Simulation summary

DFT-r2SCAN run on TaMoNiAl [F-43m] finished: frequency of the lowest Γ-point optical mode (negative values denote imaginary frequencies) = 170.0 cm-1